DFT results

crystal, space group, method, result
Mo₂Sb₃, C2/m, DFT-r2SCAN, DOS at E_F with SOC 0.31 per eV per atom
Zr₂OsSi₂, P4/mbm, DFT-r2SCAN, DOS at E_F with SOC 0.32 per eV per atom; atomisation energy per atom including spin-orbit effects 6.58 eV per atom